Computed values

transition-state theory on rev-vdW-DF2//r2SCAN+rVV10 (no better than guessing on published processes) predicts that the initial uptake of Mo(CO)6 after the inhibitor hexafluoroacetylacetone (enol) (100 Pa; a layer with a one-molecule gap in each cell wherever it stays) on bare W(110) versus amorphous Si3N4 with 4.3 NH2 and 4.3 NH per nm² (precursor at 10 Pa) (remark: this method missed its lab check on sticking probabilities; first steps on ideal surfaces, not a film's selectivity; one patch of a glass that a learned potential made; the slab has a lower form; this approach missed its lab check on selectivity; uptake on W(110) may be too high) has a log10 of the ratio of the uptake rate on W(110) to that on Si3N4 at 150 °C of 15.9, a log10 of the ratio of the uptake rate on W(110) to that on Si3N4 at 250 °C of 13.5 and a log10 of the ratio of the uptake rate on W(110) to that on Si3N4 at 350 °C of 11.9.